crystal & case & functional & remark & net Si growth per cycle (100 °C) [atoms/nm²] & net Ti growth per cycle (100 °C) [atoms/nm²] & net Si growth per cycle (200 °C) [atoms/nm²] & net Ti growth per cycle (200 °C) [atoms/nm²] \\
\hline
thermal ALD of TiSi2 on Si-terminated C54-TiSi2(111) from Ti(N(CH3)2)4, then SiHCl3, then H2 & doses: 10 Pa for 2 s then 100 Pa for 10 s then 100 Pa for 10 s, with 5 s purges & a mean-field microkinetic model on r2SCAN+rVV10//rev-vdW-DF2 (worse than guessing on published processes) & this model missed its lab check; growth from the precursor alone may be false; the model has no sink for the precursor's carbon, so any that stays limits growth; saturation is unsure, as dense layers rebuild the surface; no growth of TiSi2, with solid C favoured; that may be false, as this functional puts deposition too far uphill; not yet steady & 0.00 & 0.00 & 0.021 & 0.0097 \\